triclinic MnCu4C2S2 [P-1, #2]; r2SCAN+rVV10; max. atomic moment 4.14 μB; Js 0.00 T; magnitude of the spin polarization at the Fermi level 0.00 %; energy gain of the FM state over the most stable alternative spin configuration -111 meV per magnetic atom
Rb8Cu3Pd9S16 [Cm]; r2SCAN+rVV10; max. atomic moment 0.35 μB; Js 0.00 T; energy gain of the FM state over the most stable alternative spin configuration -9.2 meV per magnetic atom